Task: estimate the DFT (r2SCAN) result for YPd9Bi2 in P4/mmm (remark: metallic, and in good metals electrons carry most of the heat).
Answer: bulk over shear modulus 2.97, longitudinal sound speed 4.15 km/s, transverse sound speed 2.00 km/s, mean sound speed 2.25 km/s, Debye temperature 260 K and minimum lattice thermal conductivity 0.68 W/(m K)

Q: What does DFT (r2SCAN) give for Ca3PtSn5 in P-62m (remark: metallic, and in good metals electrons carry most of the heat)?
A: The bulk over shear modulus is 4.89, the longitudinal sound speed is 3.29 km/s, the transverse sound speed is 1.32 km/s, the mean sound speed is 1.49 km/s, the Debye temperature is 150 K and the minimum lattice thermal conductivity is 0.37 W/(m K).

Task: estimate the DFT (r2SCAN) result for Ta4CN3 in Pm-3m (remark: metallic, and in good metals electrons carry most of the heat).
Answer: bulk over shear modulus 2.24, longitudinal sound speed 6.10 km/s, transverse sound speed 3.23 km/s, mean sound speed 3.61 km/s, Debye temperature 487 K and minimum lattice thermal conductivity 1.4 W/(m K)

Experiment gives Sr0.5Ca0.5F2 (alloy, Fm-3m) a Debye temperature of 346 K (diffraction, X-ray Debye-Waller factor).
Task: estimate the DFT (r2SCAN) result for ordered Sr0.5Ca0.5F2 in P4/mmm.
Answer: bulk over shear modulus 2.11, longitudinal sound speed 5.89 km/s, transverse sound speed 3.17 km/s, mean sound speed 3.54 km/s, Debye temperature 430 K and minimum lattice thermal conductivity 1.1 W/(m K)

Task: estimate the r2SCAN+rVV10 result for SrCaZnAs2 in Cmc2_1.
Answer: bulk over shear modulus 1.53, longitudinal sound speed 4.55 km/s, transverse sound speed 2.69 km/s, mean sound speed 2.98 km/s, Debye temperature 305 K and minimum lattice thermal conductivity 0.65 W/(m K)

Task: estimate the DFT (r2SCAN) result for full-Heusler Co2ZrGa in Fm-3m (remark: metallic, and in good metals electrons carry most of the heat).
Answer: bulk over shear modulus 1.71, longitudinal sound speed 5.72 km/s, transverse sound speed 3.28 km/s, mean sound speed 3.64 km/s, Debye temperature 451 K and minimum lattice thermal conductivity 1.2 W/(m K)

Q: What does DFT (r2SCAN) give for Rh5Ga3 in Cmmm (remark: metallic, and in good metals electrons carry most of the heat)?
A: The bulk over shear modulus is 2.92, the longitudinal sound speed is 5.40 km/s, the transverse sound speed is 2.62 km/s, the mean sound speed is 2.94 km/s, the Debye temperature is 366 K and the minimum lattice thermal conductivity is 1.0 W/(m K).

Q: What does r2SCAN+rVV10 give for ZrTiS6 in Pm?
A: The bulk over shear modulus is 1.64, the longitudinal sound speed is 4.75 km/s, the transverse sound speed is 2.76 km/s, the mean sound speed is 3.06 km/s, the Debye temperature is 336 K and the minimum lattice thermal conductivity is 0.78 W/(m K).

Task: estimate the r2SCAN+rVV10 result for La2SiAs in Cmcm (remark: metallic, and in good metals electrons carry most of the heat).
Answer: bulk over shear modulus 1.78, longitudinal sound speed 4.62 km/s, transverse sound speed 2.62 km/s, mean sound speed 2.91 km/s, Debye temperature 285 K and minimum lattice thermal conductivity 0.59 W/(m K)

Task: estimate the DFT (r2SCAN) result for Sc4Pd5Ag in P4/mmm (remark: metallic, and in good metals electrons carry most of the heat).
Answer: bulk over shear modulus 4.39, longitudinal sound speed 4.45 km/s, transverse sound speed 1.86 km/s, mean sound speed 2.10 km/s, Debye temperature 241 K and minimum lattice thermal conductivity 0.68 W/(m K)

Q: What does DFT (r2SCAN) give for BiScWO6 in P-31c?
A: The bulk over shear modulus is 2.13, the longitudinal sound speed is 5.59 km/s, the transverse sound speed is 3.00 km/s, the mean sound speed is 3.35 km/s, the Debye temperature is 421 K and the minimum lattice thermal conductivity is 1.1 W/(m K).

Task: estimate the r2SCAN+rVV10 result for ZnIn3AsTe4 in P1.
Answer: bulk over shear modulus 1.81, longitudinal sound speed 3.26 km/s, transverse sound speed 1.84 km/s, mean sound speed 2.05 km/s, Debye temperature 192 K and minimum lattice thermal conductivity 0.38 W/(m K)

Task: estimate the DFT (r2SCAN) result for MnCuAu4 in C2/m (remark: metallic, and in good metals electrons carry most of the heat).
Answer: bulk over shear modulus 5.63, longitudinal sound speed 3.36 km/s, transverse sound speed 1.27 km/s, mean sound speed 1.44 km/s, Debye temperature 170 K and minimum lattice thermal conductivity 0.51 W/(m K)

Q: What does r2SCAN+rVV10 give for C15H6CuN7S in Pmn2_1?
A: The bulk over shear modulus is 2.15, the longitudinal sound speed is 3.98 km/s, the transverse sound speed is 2.13 km/s, the mean sound speed is 2.38 km/s, the Debye temperature is 309 K and the minimum lattice thermal conductivity is 0.87 W/(m K).

Task: estimate the DFT (r2SCAN) result for Mg3Rh3Ga in Cmmm (remark: metallic, and in good metals electrons carry most of the heat).
Answer: bulk over shear modulus 1.87, longitudinal sound speed 5.25 km/s, transverse sound speed 2.93 km/s, mean sound speed 3.26 km/s, Debye temperature 384 K and minimum lattice thermal conductivity 0.96 W/(m K)

Q: What does r2SCAN+rVV10 give for AlPSe2S2 in P1?
A: The bulk over shear modulus is 1.59, the longitudinal sound speed is 3.97 km/s, the transverse sound speed is 2.32 km/s, the mean sound speed is 2.57 km/s, the Debye temperature is 265 K and the minimum lattice thermal conductivity is 0.58 W/(m K).

Q: What does DFT (r2SCAN) give for Ba2MgZn3Si4 in P-4m2 (remark: metallic, and in good metals electrons carry most of the heat)?
A: The bulk over shear modulus is 1.41, the longitudinal sound speed is 5.05 km/s, the transverse sound speed is 3.05 km/s, the mean sound speed is 3.37 km/s, the Debye temperature is 362 K and the minimum lattice thermal conductivity is 0.81 W/(m K).

Q: What does DFT (r2SCAN) give for YMgAu4 in C2/m (remark: metallic, and in good metals electrons carry most of the heat)?
A: The bulk over shear modulus is 3.15, the longitudinal sound speed is 3.38 km/s, the transverse sound speed is 1.59 km/s, the mean sound speed is 1.79 km/s, the Debye temperature is 199 K and the minimum lattice thermal conductivity is 0.51 W/(m K).

Q: What does DFT (r2SCAN) give for Y4AuSeS2 in P2/m (remark: metallic, and in good metals electrons carry most of the heat)?
A: The bulk over shear modulus is 2.05, the longitudinal sound speed is 4.65 km/s, the transverse sound speed is 2.53 km/s, the mean sound speed is 2.82 km/s, the Debye temperature is 295 K and the minimum lattice thermal conductivity is 0.67 W/(m K).

Task: estimate the r2SCAN+rVV10 result for C12H18N2O3S in P-1.
Answer: bulk over shear modulus 2.36, longitudinal sound speed 3.40 km/s, transverse sound speed 1.77 km/s, mean sound speed 1.98 km/s, Debye temperature 286 K and minimum lattice thermal conductivity 0.91 W/(m K)

Task: estimate the DFT (r2SCAN) result for Sc3ZrO6 in P2_1/m (remark: metallic, and in good metals electrons carry most of the heat).
Answer: bulk over shear modulus 2.11, longitudinal sound speed 8.22 km/s, transverse sound speed 4.43 km/s, mean sound speed 4.95 km/s, Debye temperature 661 K and minimum lattice thermal conductivity 1.9 W/(m K)

Task: estimate the r2SCAN+U result for K2Fe2O(BO3)2 in P321.
Answer: bulk over shear modulus 2.63, longitudinal sound speed 5.07 km/s, transverse sound speed 2.55 km/s, mean sound speed 2.85 km/s, Debye temperature 347 K and minimum lattice thermal conductivity 0.94 W/(m K)

Q: What does r2SCAN+rVV10 give for ScPSe2S2 in P-1?
A: The bulk over shear modulus is 1.61, the longitudinal sound speed is 3.57 km/s, the transverse sound speed is 2.08 km/s, the mean sound speed is 2.31 km/s, the Debye temperature is 241 K and the minimum lattice thermal conductivity is 0.53 W/(m K).

Q: What does DFT (r2SCAN) give for Ti3Pd2Pt in P4/mmm (remark: metallic, and in good metals electrons carry most of the heat)?
A: The bulk over shear modulus is 2.44, the longitudinal sound speed is 5.28 km/s, the transverse sound speed is 2.72 km/s, the mean sound speed is 3.04 km/s, the Debye temperature is 364 K and the minimum lattice thermal conductivity is 0.96 W/(m K).